DFT results

Within MS-PBEl, SrSnZnSb₂ (space group Cmc2₁) (remark: doubtful: it includes the strain energy of another functional's geometry) is found to have a formation energy of -0.40 eV/atom.